[ωB97M-V//ωB97X-D3(BJ)] process InCl(OH)2(g) + e⁻ → In(OH)2(g) + Cl⁺(g) + 2e⁻ (remark: not checked against measurements): thermodynamic threshold energy at 0 K = 16.78 eV
[CCSD(T)//ωB97X-D3(BJ)] loss of F⁻ from TiFCl3 on gas-phase electron attachment to leave neutral TiCl3 (remark: not checked against measurements; some of this molecule's thresholds have a large triples correction): thermodynamic threshold energy at 0 K = 2.24 eV
[ωB97M-V//ωB97X-D3(BJ)] gas-phase ion-pair formation e⁻ + Hf(NMe2)2(OEt) → Hf(NMe2)(OEt)⁺ + NMe2⁻ + e⁻ (remark: not checked against measurements): thermodynamic threshold energy at 0 K = 9.13 eV
[CCSD(T)//ωB97X-D3(BJ)] gas-phase dissociative ionization e⁻ + SiMe3F → SiMe2F⁺ + CH3 + 2 e⁻ (remark: not checked against measurements): thermodynamic threshold energy at 0 K = 10.83 eV
[PBE0-D3(BJ)//ωB97X-D3(BJ)] reaction BaCl(g) + e⁻ → Ba⁺(g) + Cl⁻(g) + e⁻ (remark: not checked against measurements): thermodynamic threshold energy at 0 K = 6.37 eV
[PBE0-D3(BJ)//ωB97X-D3(BJ)] gas-phase dissociative ionization e⁻ + Y(vinyl)Cl2 → YCl2⁺ + C2H3 + 2 e⁻ (remark: not checked against measurements): thermodynamic threshold energy at 0 K = 9.97 eV
[ωB97M-V//ωB97X-D3(BJ)] the gas-phase dissociative electron attachment e⁻ + SbH2(NHMe) → SbH2 + NHMe⁻ (remark: not checked against measurements): thermodynamic threshold energy at 0 K = 1.89 eV
[r2SCAN-D4//ωB97X-D3(BJ)] the gas-phase dissociative electron attachment e⁻ + MoEt → Mo⁻ + C2H5 (remark: not checked against measurements): thermodynamic threshold energy at 0 K = 1.41 eV
[PBE0-D3(BJ)//ωB97X-D3(BJ)] Fe(CO)4⁻ + C2H4⁺ ion-pair channel of gas-phase Fe(C2H4)(CO)4 under electron impact (remark: not checked against measurements; the double hybrid and the other functionals disagree): thermodynamic threshold energy at 0 K = 9.17 eV
[ωB97M-V//ωB97X-D3(BJ)] gas-phase dissociative electron attachment e⁻ + Mo(iPrCp)2H2 → Mo(iPrCp)2H + H⁻ (remark: not checked against measurements): thermodynamic threshold energy at 0 K = 2.01 eV
[PBE0-D3(BJ)//ωB97X-D3(BJ)] electron-impact fragmentation of SiCl(NH2)2 gas into the cation Si(NH2)2⁺ and the atomic anion Cl⁻ (remark: not checked against measurements): thermodynamic threshold energy at 0 K = 7.48 eV
[B2GP-PLYP-D3(BJ)//ωB97X-D3(BJ)] gas-phase dissociative ionization e⁻ + SnMe3 → SnMe2⁺ + CH3 + 2 e⁻ (remark: not checked against measurements): thermodynamic threshold energy at 0 K = 9.24 eV
[ωB97M-V//ωB97X-D3(BJ)] the gas-phase dissociative ionization e⁻ + SiMe(NHMe) → Si(NHMe) + CH3⁺ + 2 e⁻ (remark: not checked against measurements): thermodynamic threshold energy at 0 K = 12.92 eV
[CCSD(T)//ωB97X-D3(BJ)] electron-impact fragmentation of SeCl3 gas into the cation SeCl2⁺ and the atomic anion Cl⁻ (remark: not checked against measurements): thermodynamic threshold energy at 0 K = 6.72 eV
[CCSD(T)//ωB97X-D3(BJ)] loss of Cl⁻ from SOCl on gas-phase electron attachment to leave neutral SO (remark: not checked against measurements): thermodynamic threshold energy at 0 K = -1.27 eV
[r2SCAN-D4//ωB97X-D3(BJ)] the gas-phase ion-pair formation e⁻ + Hf(NH2)3(NMe2) → Hf(NH2)3⁺ + NMe2⁻ + e⁻ (remark: not checked against measurements): thermodynamic threshold energy at 0 K = 9.22 eV
[CCSD(T)//ωB97X-D3(BJ)] dissociative electron ionisation of an isolated NiO molecule into Ni⁺, neutral O and 2 outgoing electrons (remark: not checked against measurements; a large triples correction): thermodynamic threshold energy at 0 K = 11.67 eV
[CCSD(T)//ωB97X-D3(BJ)] gas-phase dissociative electron attachment e⁻ + nPrNH2 → CH3CH2CH2NH⁻ + H, parent molecule: propylamine (remark: not checked against measurements): thermodynamic threshold energy at 0 K = 3.56 eV
[B2GP-PLYP-D3(BJ)//ωB97X-D3(BJ)] the gas-phase dissociative ionization e⁻ + NiCl2(OH2) → NiCl2 + H2O⁺ + 2 e⁻ (remark: not checked against measurements): thermodynamic threshold energy at 0 K = 13.28 eV
[CCSD(T)//ωB97X-D3(BJ)] gas-phase dissociative electron attachment e⁻ + SiMe3(NHSiMe3) → SiMe2(NHSiMe3)⁻ + CH3 (remark: not checked against measurements): thermodynamic threshold energy at 0 K = 2.84 eV
[r2SCAN-D4//ωB97X-D3(BJ)] gas-phase dissociative electron attachment e⁻ + SnCl2(SMe2) → SnCl(SMe2) + Cl⁻ (remark: not checked against measurements): thermodynamic threshold energy at 0 K = 0.47 eV
[r2SCAN-D4//ωB97X-D3(BJ)] gas-phase dissociative ionization e⁻ + EtCOOH → CH3CH2CO2 + H⁺ + 2 e⁻, parent molecule: propionic acid: thermodynamic threshold energy at 0 K = 17.87 eV
[CCSD(T)//ωB97X-D3(BJ)] e + GeH2Br2 → Br + GeH2Br+ + 2e (dissociative ionization, gas phase) (remark: not checked against measurements): thermodynamic threshold energy at 0 K = 11.28 eV
[ωB97M-V//ωB97X-D3(BJ)] gas-phase ion-pair formation e⁻ + SiF(OMe)3 → Si(OMe)3⁺ + F⁻ + e⁻ (remark: not checked against measurements): thermodynamic threshold energy at 0 K = 9.72 eV
[PBE0-D3(BJ)//ωB97X-D3(BJ)] process Hf(O)H2(g) + e⁻ → Hf(O)H(g) + H⁺(g) + 2e⁻ (remark: not checked against measurements): thermodynamic threshold energy at 0 K = 16.50 eV
[r2SCAN-D4//ωB97X-D3(BJ)] loss of Br⁻ from IrBr3 on gas-phase electron attachment to leave neutral IrBr2 (remark: not checked against measurements): thermodynamic threshold energy at 0 K = -1.00 eV
[r2SCAN-D4//ωB97X-D3(BJ)] gas-phase electron-impact dissociative ionization e + SnF4(PH3) → SnF4⁺ + PH3 + 2e (remark: not checked against measurements): thermodynamic threshold energy at 0 K = 14.25 eV
[ωB97M-V//ωB97X-D3(BJ)] electron-impact fragmentation of WCl4Br gas into the cation WCl3Br⁺ and the atomic anion Cl⁻ (remark: not checked against measurements): thermodynamic threshold energy at 0 K = 7.22 eV
[PBE0-D3(BJ)//ωB97X-D3(BJ)] loss of H⁻ from GeH(NH2) on gas-phase electron attachment to leave neutral Ge(NH2) (remark: not checked against measurements): thermodynamic threshold energy at 0 K = 2.24 eV
[PBE0-D3(BJ)//ωB97X-D3(BJ)] the gas-phase dissociative ionization e⁻ + Mo(NtBu)(NMe2)2 → Mo(NtBu)(NMe2)⁺ + NMe2 + 2 e⁻ (remark: not checked against measurements; a ground state's spin is unsure): thermodynamic threshold energy at 0 K = 9.08 eV
[r2SCAN-D4//ωB97X-D3(BJ)] e + RhBr(CO)3 → Br + Rh(CO)3+ + 2e (dissociative ionization, gas phase) (remark: not checked against measurements): thermodynamic threshold energy at 0 K = 10.94 eV
[B2GP-PLYP-D3(BJ)//ωB97X-D3(BJ)] OH⁻ + ScH2 fragmentation channel in DEA to gaseous ScH2(OH) (remark: not checked against measurements): thermodynamic threshold energy at 0 K = 3.94 eV